Simulation summary

compound & space group & system & method & remark & result \\
\hline
orthorhombic CdZnO₂ (cadmium zinc oxide) & Pna2₁ & Li-for-Zn substitution (Li_Zn) & r²SCAN with HSE06 band edges & further charges may be stable & transition level above valence band (+1/-1) 0.20 eV; transition level below conduction band (+1/-1) 1.40 eV \\
orthorhombic Zr₂CuSi₄ (zirconium copper silicide) & Cmcm & neutral Si vacancy defect (v_Si), Wyckoff 4c, x = 0, y = 0.48, z = 0.25, silicon-rich & DFT-r2SCAN & - & defect formation energy 1.4 eV \\
monoclinic Mg(NO₃)₃ & Cc & (001) face, top layer Mg, then O and, on the other side, top layer 3 O, then O & DFT-r2SCAN & - & mean surface energy 0.16 J/m²; mean tensile surface stress averaged over directions -0.1 N/m \\
tetragonal intermetallic LaFe₄Al₈ & I4/mmm & (110) face, top layer 2 Al, then 2 Al and 2 Fe & DFT-r2SCAN & - & work function 4.0 eV \\
orthorhombic Tb₃NiSi₂ (terbium nickel silicide) & Pnma & (101) face, top layer Tb, then Tb and TbSi & DFT-r2SCAN & - & surface energy 1.1 J/m2 \\
anatase titania & - & interstitial H atom next to an O vacancy defect (Hᵢ–v_O) & DFT-HSE06 & the atom fills the vacancy & binding energy (positive if they attract) (v_O(+2) + H_i(+1) + 2 e⁻ → v_O–H_i(+1)) 0.80 eV \\
Ga3AlP4 & P-43m & P vacancy & DD-RSH-CAM & further charges may be stable & transition level above valence band (+3/+1) 0.30 eV; transition level below conduction band (+3/+1) 2.08 eV; transition level above valence band (+1/-1) 1.33 eV; transition level below conduction band (+1/-1) 1.05 eV; transition level above valence band (-1/-3) 2.24 eV; transition level below conduction band (-1/-3) 0.14 eV \\
Zn2SeS & P3m1 & (01-12) surface, ending in half a plane of Zn over S, from the bulk band edges & DFT-r2SCAN & - & ionization energy 6.0 eV \\
orthorhombic BaSi₆N₈ & Imm2 & O-for-N substitution (O_N), Wyckoff 4c, x = 0.22, y = 0, z = 0.54, in the chemical potential limit that most favors the defect & r²SCAN with HSE06 band edges & - & formation energy with Fermi level at valence band top (charge +1) -2.33 eV \\
α-SnSe & - & Tm on Sn's site & DFT-HSE06 & further charges may be stable; 4f levels left out & transition level above valence band (+1/0) 1.04 eV; transition level below conduction band (+1/0) 0.00 eV \\
monoclinic YP₅ (yttrium pentaphosphide) & P2₁/m & (101̄) face, top layer P, then YP₂ & DFT-r2SCAN & - & outer atoms move out from slab middle (P) 0.23 Å \\
C8H6Cl2HgN4 & P2/c & - & r²SCAN+rVV10 & - & calculated band gap 2.8 eV \\
rhombohedral ScHf₄N₅ (scandium hafnium nitride) & R3̄m & (101̄1) face, top layer half a layer of Sc, then N & DFT-r2SCAN & - & work function 3.4 eV \\
gamma-C2S & Pnma & O vacancy defect (v_O), 8d site (0.16, 0.56, 0.3), growth conditions most favorable to the defect & r²SCAN with HSE06 band edges & further charges may be stable & formation energy with Fermi level in mid gap 0.61 eV \\
Zr4N5 & C2/m & - & DFT-r2SCAN & - & calculated band gap 0.0 eV \\
Na14Mg2Te9 & P-3 & Mg vacancy, in the growth that favours it most & r²SCAN+rVV10 with HSE06 band edges & further charges may be stable & formation energy with Fermi level at valence band top (charge +3) 1.35 eV; formation energy with Fermi level at valence band top (charge +2) 1.04 eV; formation energy with Fermi level at valence band top (charge +1) 1.82 eV; formation energy with Fermi level at valence band top (charge 0) 2.34 eV; formation energy with Fermi level at valence band top (charge -1) 2.92 eV; formation energy with Fermi level at valence band top (charge -2) 4.79 eV \\